First-principles data

SnGe2 in Imma, (110) surface, 9.9 Å film, hydrogen-capped; DFT (r2SCAN); electron affinity χ: 3.49 eV
double perovskite Sr₂LuBiO₆(010) surface, 8.9 Å film; DFT (r2SCAN); electron affinity χ: 4.64 eV
Fr₂RbSb(0001) surface in P6₃/mmc, 18.0 Å film; mBEEF; electron affinity χ: 1.66 eV
Sn₂PtS₅Se in Cm, two-dimensional (2D) nanosheet, 2 layers; vdW-DF-C09 (remark: doubtful); electron affinity χ: 4.86 eV
CsKSiH₆(110) surface in F4̄3m, 5.7 Å film; MS-B86bl; electron affinity χ: 1.29 eV
ordered MoS₁.₅Se₀.₅ in Pmc2₁, two-dimensional (2D) nanosheet, 4 layers; rVV10 (remark: doubtful); electron affinity χ: 5.73 eV
Ba2PdPH in P21/m, (010) surface, 6.6 Å film; hybrid DFT (HSE06); electron affinity χ: 1.55 eV
SrHOI in Pnma, (010) surface, 6.3 Å film; hybrid DFT (HSE06); electron affinity χ: 1.73 eV
Cd2ZnTe3 in C2, (100) surface, 20.2 Å film; HISS+SOC; electron affinity χ: 3.70 eV
SrCaO2 in P4/mmm, (110) surface, 22.3 Å film; hybrid DFT (HSE06) (remark: doubtful: two programs disagree under PBEsol); electron affinity χ: 0.80 eV
GaB3N3P in P3m1, (11-20) surface, 5.8 Å film; DFT-PBEsol; electron affinity χ: 3.99 eV
Sr₂In₂O₅, (100)-oriented film, about 14 Å thick (on the ordered crystal's own axes), with Ca for the outermost Sr; HISS; electron affinity χ: 2.29 eV
In₂Al₂N₃P(112̄0) surface in P3m1, 5.1 Å film; hybrid DFT (HSE06); electron affinity χ: 3.99 eV
Cs₂PdHgCl₆(100) surface in I4/mmm, 11.1 Å film; HSE03; electron affinity χ: 4.44 eV
SrSnS₂(010) surface in Cm, 5.9 Å film; optB86b-vdW; electron affinity χ: 2.22 eV
Zr₂Sn₃Se₁₀ in C2/m, two-dimensional (2D) nanosheet, 1 layer; rVV10; electron affinity χ: 5.45 eV
Sr2Sc2O5 in C2/m, (010) surface, 4.1 Å film; hybrid DFT (HSE06); electron affinity χ: 1.25 eV
CuPtF₆(101̄0) surface in R3̄, 5.8 Å film; r2SCAN+rVV10; electron affinity χ: 8.72 eV
Ca2Au2AsSb in P3m1, (11-20) surface, 9.0 Å film; DFT (r2SCAN); electron affinity χ: 3.12 eV
Mg2Cd3S5 in R-3m, (11-20) surface, 7.5 Å film; hybrid DFT (HSE06); electron affinity χ: 4.09 eV
IrPTe(001) surface in P2₁/c, 12.1 Å film; DFT (r2SCAN); electron affinity χ: 4.61 eV
SnS2 in R-3m, sheet, 3 layers; HSE12s; electron affinity χ: 5.03 eV; vs experiment: SnS2 (P-3m1): electron affinity 4.16 eV (single crystal, 300 K, slight surface contamination, possible band bending, XPS and IPES)
zinc metatitanate(110) surface in P1̄, 11.7 Å film; DFT (r2SCAN); electron affinity χ: 2.89 eV
zinc telluride(101̄0) surface in P6₃mc, 7.4 Å film; HSE06@PBE; electron affinity χ: 3.43 eV; vs experiment: ZnTe (cubic, F-43m): electron affinity 3.5 eV